| Formula | Space group | Theory | Effective mass of electrons [m₀] |
|---|---|---|---|
| CFN | Imm2 | TASK | 0.93 |